{"formula": "ordered InAs₀.₂₅P₀.₇₅", "sg": "No. 215", "case": "nickel in an interstitial position, an ordered alloy, with the pure elements as reservoirs", "xc": "HSE06", "remark": "a lower state may be missing; a hybrid suits this metal reservoir poorly; not checked against measurements", "midgap formation energy [eV]": 0.73, "equilibrium charge state for a mid-gap Fermi level [e]": 1, "formation energy at the VBM for charge state +1 [eV]": 0.16, "formation energy at the VBM for charge state 0 [eV]": 1.16}
{"formula": "ordered In₀.₂₅Al₀.₇₅As", "sg": "No. 215", "case": "erbium incorporated on the indium sublattice, an ordered alloy, with the pure elements as reservoirs", "xc": "r2SCAN with HSE06 band edges", "remark": "the guest's 4f shell is frozen; not checked against measurements", "midgap formation energy [eV]": -0.84, "equilibrium charge state for a mid-gap Fermi level [e]": 0.00}
{"formula": "cadmoselite (CdSe)", "case": "tellurium incorporated on the selenium sublattice, with the pure elements as reservoirs", "xc": "rev-vdW-DF2 with HSE06 band edges", "remark": "not checked against measurements", "midgap formation energy [eV]": 0.55, "equilibrium charge state for a mid-gap Fermi level [e]": 0.00}
{"formula": "trigonal Te", "sg": "P3121", "case": "interstitial Pd, with the pure elements as reservoirs", "xc": "HSE06", "remark": "an unsure finite-size correction; a lower state may be missing; a hybrid suits this metal reservoir poorly; not checked against measurements", "midgap formation energy [eV]": -0.07, "equilibrium charge state for a mid-gap Fermi level [e]": 0.00, "formation energy at the VBM for charge state +2 [eV]": -0.14, "formation energy at the VBM for charge state 0 [eV]": -0.07}
{"formula": "ordered Ga₀.₂₅Al₀.₇₅P", "sg": "No. 215", "case": "vanadium incorporated on the aluminum sublattice, an ordered alloy, with the pure elements as reservoirs", "xc": "r2SCAN with HSE06 band edges", "remark": "not checked against measurements", "midgap formation energy [eV]": 1.19, "equilibrium charge state for a mid-gap Fermi level [e]": 0.00}
{"formula": "As₂Se₃", "sg": "No. 12", "case": "scandium incorporated on the arsenic sublattice, on the 4i site with 6 Se neighbours at a mean 2.68 Å, with the pure elements as reservoirs", "xc": "rev-vdW-DF2 with HSE06 band edges", "remark": "not checked against measurements", "midgap formation energy [eV]": -3.93, "equilibrium charge state for a mid-gap Fermi level [e]": 0.00}
{"formula": "luzonite Ga3AlAs4", "sg": "P-43m", "case": "Ru on Ga's site, an ordered alloy, with the pure elements as reservoirs", "xc": "HSE06", "remark": "a hybrid suits this metal reservoir poorly; not checked against measurements", "midgap formation energy [eV]": 2.16, "equilibrium charge state for a mid-gap Fermi level [e]": 0.00, "formation energy at the VBM for charge state +1 [eV]": 1.45, "formation energy at the VBM for charge state 0 [eV]": 2.16, "formation energy at the VBM for charge state -1 [eV]": 3.30, "formation energy at the VBM for charge state -2 [eV]": 4.90}
{"formula": "galena (PbS)", "sg": "Fm-3m", "case": "interstitial Mg, with the pure elements as reservoirs", "xc": "HSE06", "remark": "a lower state may be missing; not checked against measurements", "midgap formation energy [eV]": -0.51, "equilibrium charge state for a mid-gap Fermi level [e]": 2, "formation energy at the VBM for charge state +2 [eV]": -1.31}